NH₂/NH-terminated β-Si₃N₄(0001) (6.0 NH₂/nm², 6.0 NH/nm²), etch step (*N)2(*NH)SiBr + H2O(g) → (*N)2(*NH)Si(OH) + HBr(g) (H2O replacing Br), 1.50 nm² supercell | transition-state theory on RPBE//r²SCAN+rVV10 (remark: r2SCAN+rVV10 missed its lab check on barriers; the saddle may be that of another motion) | common logarithm of the rate in s⁻¹ per empty site for crossing the barrier from the gas at 1 Torr and 25 °C: -16.3 | common logarithm of the rate in s⁻¹ per empty site for crossing the barrier from the gas at 1 Torr and 250 °C: -7.8 | common logarithm of the rate in s⁻¹ per empty site for crossing the barrier from the gas at 1 Torr and 600 °C: -3.1
Si(110), with one H on each top Si atom, etch step (*Si)(*SiH)2SiBr + H2O(g) → (*Si)(*SiH)SiBr(OH) + *SiH2 (H2O breaking the Si-Si chain bond), 1.25 nm² cell | transition-state theory on HSE06-D3(BJ)//r²SCAN+rVV10 with a ωB97M-V cluster correction (remark: r2SCAN+rVV10 missed its lab check on barriers) | common logarithm of the rate in s⁻¹ per empty site for crossing the barrier from the gas at 1 Torr and 25 °C: -40.0 | common logarithm of the rate in s⁻¹ per empty site for crossing the barrier from the gas at 1 Torr and 250 °C: -21.8 | common logarithm of the rate in s⁻¹ per empty site for crossing the barrier from the gas at 1 Torr and 600 °C: -11.9 | base-10 logarithm of the first-order rate constant in s⁻¹ for reaction of the adsorbed reactant at 25 °C: -34.2 | base-10 logarithm of the first-order rate constant in s⁻¹ for reaction of the adsorbed reactant at 250 °C: -15.2
a-SiO₂ with an areal fluorine density of 4.1×10¹⁴ cm⁻², etch step (*O)SiF3 + Cl(g) → *O• + SiClF3(g) (Cl• breaking the last Si-O back bond, from the Si side; once the site has reacted with 2 HF), 1.45 nm² cell, Si site starting with 1.56, 1.57 and 1.57 Å bonds to F and one 1.60 Å bond to O | transition-state theory on HSE06-D3(BJ)//r²SCAN+rVV10 (remark: this method missed its lab check on barriers; one patch of a glass that a learned potential made; one site of one small amorphous model; semilocal DFT tends to lower or remove radicals' barriers; the products lie above the transition state; the surface is metastable, as it has a lower form; without the halogen atom's spin-orbit coupling) | log10 of the pseudo-first-order rate constant in s⁻¹ per free site, from the gas at 1 Torr and 25 °C: -18.5 | log10 of the pseudo-first-order rate constant in s⁻¹ per free site, from the gas at 1 Torr and 250 °C: -8.9 | log10 of the pseudo-first-order rate constant in s⁻¹ per free site, from the gas at 1 Torr and 600 °C: -3.7